DFT (r2SCAN) gives an O atom (bonded to 4 In; 3.75 Å from the defect) at an O vacancy (charge 0; the missing O was bonded to 3 In; nearest metals In at 1.8 Å, In at 2.0 Å, In at 2.6 Å, In at 3.5 Å and In at 3.8 Å) in In2O3 (amorphous) (remark: such values missed their lab check; a learned potential made the glass; the structure isn't a minimum in HSE06) a ¹⁷O quadrupole coupling constant (C_Q) of 3.72 MHz and an asymmetry ηQ of the quadrupole coupling tensor of 0.17.
DFT (r2SCAN) predicts that an O atom (bonded to 2 In and 1 Ga; 3.86 Å from the defect) at an O vacancy (charge +2; the missing O was bonded to 2 In and 1 Ga; nearest metals Ga at 2.1 Å, In at 2.3 Å, In at 3.2 Å, In at 3.2 Å and Zn at 4.0 Å) in amorphous InGaZnO4 of low density (4.75 g/cm³) (remark: such values missed their lab check; a learned potential made the glass; includes a lasting rearrangement of the glass) has a ¹⁷O quadrupole coupling constant (C_Q) of 3.85 MHz and an asymmetry ηQ of the quadrupole coupling tensor of 0.56.
r2SCAN with semicore states gives an O atom (bonded to 3 Ga at 1.83 to 1.89 Å) in Ga2O3 (amorphous) (pristine structure from quench run 7) (remark: such values missed their lab check; a learned potential made the glass) a ¹⁷O quadrupole coupling constant (C_Q) of 4.92 MHz.
r2SCAN with semicore states gives an O atom (bonded to 4 In at 2.13 to 2.40 Å) in a-InGaZnO (In:Ga:Zn = 4:1:1) (pristine structure from quench run 6) (remark: such values missed their lab check; a learned potential made the glass) a ¹⁷O quadrupole coupling constant (C_Q) of -1.72 MHz.